- KAsH₄ (C2): PBEsol mean electron mass 0.52 electron masses
- Ga₂In₄Se₅S (P3m1), +2.4% uniaxial strain along [1-100], other dimensions held: r2SCAN+D3(BJ) mean electron mass 0.13 electron masses
- C18H16S2 (P21/c), at 1.5 GPa: r2SCAN+rVV10 mean electron mass 2.41 electron masses
- monoclinic Y₂O₃, at 20 GPa: GLLB-SC (remark: doubtful) mean electron mass 1.38 electron masses
- SnBaK₂I₆ (R3): PBEsol mean electron mass 0.78 electron masses
- LiCdInSe3 (Cm): r2SCAN mean electron mass 0.18 electron masses
- SiH₄ (I4̄3m), -2.4% biaxial strain in the (111) plane: r2SCAN+D3(BJ) (remark: doubtful) mean electron mass 0.81 electron masses
- C₆H₁₈Si₂Se (C2/c): PBEsol+D3(BJ) mean electron mass 0.52 electron masses
- C4H8N2O2Se (P-1), +3% uniaxial strain along [010], other dimensions held: HSE06+D3 (remark: doubtful: the differences between the cells may be largely numerical noise or rounding) mean electron mass 3.33 electron masses
- HfTi3Si2C6 (P3m1), +2.4% uniaxial strain along [11-20], other dimensions held: PBEsol (remark: doubtful) mean electron mass 0.67 electron masses
- Bi₂ScNaO₆ (R3): TM (remark: doubtful: the cell isn't fully relaxed) mean electron mass 0.52 electron masses
- 2H-YCuO2 (P63/mmc), -1.2% biaxial strain in the (10-10) plane: LDA mean electron mass 0.78 electron masses
- C8O4S2 (Pca21): LDA mean electron mass 3.82 electron masses
- CsRbBr2I4 (R-3m): LDA mean electron mass 0.53 electron masses
- In₂Sc₅N₇ (C2/m), C2/m order with 38% unlike pairs: r2SCAN mean electron mass 0.48 electron masses
- BiAgRbCs (P2₁/m): TASK (remark: doubtful) mean electron mass 0.62 electron masses
- Xe (Im-3m): rMS-RPBEl mean electron mass 0.48 electron masses
- Pb₂Sn₂SSe₃ (P3m1): r2SCAN (remark: doubtful) mean electron mass 0.67 electron masses
- Na₂CsOCl (P4/mbm): PBEsol mean electron mass 0.35 electron masses
- MgSn3O4 (P4mm), at 0.5 GPa: r2SCAN+D3(BJ) mean electron mass 0.44 electron masses
- La₄SeS₃O₄ (Cm), at 4 GPa: LAK mean electron mass 0.60 electron masses
- Pb₂CaO₅ (P1̄): r2SCAN mean electron mass 0.32 electron masses
- BiAgCs₂Br₆ double perovskite, +1.2% biaxial strain in the (001) plane: LDA mean electron mass 0.27 electron masses
- V₂Mg₃O₈ (Cmce): MS-PBEl (remark: doubtful) mean electron mass 4.95 electron masses